Crystal; Symmetry; Case; Method; Remark; Result
Na2CuF4(10-2) slab; P21/c; -; r²SCAN+U+rVV10; -; VBM depth below vacuum 6.28 eV
Ba3SrMo4O16; P1; -; hybrid DFT (HSE06); -; calculated bandgap energy 5.64 eV
BaZn2O3; Cmc21; -; hybrid DFT (HSE06); -; calculated smallest direct gap 3.58 eV
Pd6PtCu; Fm-3m; -; DFT (r2SCAN); -; cell volume per atom 14.6 Å³/atom
La2SnTe; C2/c; -; DFT (r2SCAN); -; lowest energy change on exchanging the positions of two dissimilar atoms 0.16 eV
Lu4BiP3; I4/mmm; -; r²SCAN+rVV10; -; proportion of the equilibrium crystal habit covered by {001} faces 30.6 %
ErCu4Be(20-25) slab; R3m; -; DFT (r2SCAN); -; surface energy γ 1.80 J/m²
Fe4GaAl3; Pmmm; -; DFT (r2SCAN); -; "volumetric mass density 6.08 g/cc; energy relative to the most stable decomposition products -4 meV/atom; atomisation energy per atom 4.26 eV per atom; electronic density of states at the Fermi level N(E_F) 0.22 per eV per atom"
K2MnSe2; Ibam; -; DFT (r2SCAN); -; "volumetric mass density 3.22 g/cc; energy relative to the most stable decomposition products -39 meV/atom; atomisation energy per atom 3.30 eV per atom"
Ca3GaAs3; Pnma; -; hybrid DFT (HSE06); -; calculated bandgap energy 1.01 eV
As2Te2S; C2/m; -; r²SCAN+rVV10; -; magnetic moment per atom 0.00 μ_B/atom
Sr2Pd3P3; Immm; -; DFT (r2SCAN); -; formation energy per atom -1.01 eV per atom
Sc8Ti9WB36; R-3m; -; DFT (PBEsol); -; formation energy per atom -1.00 eV per atom
Cu3AlSe4; I-42m; -; r²SCAN+rVV10; with most of the surface rearranged; "elongation of the equilibrium morphology 1.044; flatness of the Wulff polyhedron 1; percentage of total facet area from the dominant form in the equilibrium morphology 36 %; average surface energy of the equilibrium crystal shape 0.64 J/m²; ΔE_f (5 nm particle) -0.357 eV per atom; sphericity of the equilibrium crystal shape 0.95"
SrNi2Ga5; Immm; -; DFT (r2SCAN); -; bulk modulus B 80 GPa
Zr4GaC2; Cmcm; -; DFT (PBEsol); -; "shear modulus G 101 GPa; Young's modulus E 250 GPa"
thortveitite (Sc2Si2O7); C2/m; ion: Cu, by: interstitial, directions: 1; a search for hops corrected in HSE06 (with a learned potential, which alone relaxed some or all structures); -; HSE06 migration barrier of interstitial Cu along the lowest-energy path 0.74 eV
Ce2ZrN3; Immm; -; DFT (r2SCAN); the magnetic order is undecided; magnetic moment per atom 0.17 μ_B/atom
Sr2V5O9(201) slab; P4/mmm; -; DFT (r2SCAN); -; surface energy γ 1.67 J/m²
LaPdBi(100) slab; F-43m; -; DFT (r2SCAN); on (100), next to La and Pd; E_ads(dissociated H2S, adjacent fragments, r2SCAN) -0.83 eV
Ag2SnTe3(112) slab; Cc; -; r²SCAN+rVV10; perhaps lowered by a distortion; surface energy γ 0.44 J/m²
Au3Sn(110) slab; I4/mmm; -; RPBE; -; E_ads(H) from RPBE 0.39 eV
Ga3O3N; Imm2; -; DFT (r2SCAN); -; formation energy per atom -1.59 eV per atom
Cu2HgSiSe4; Pmn21; -; DFT (r2SCAN); -; formation energy per atom -0.35 eV per atom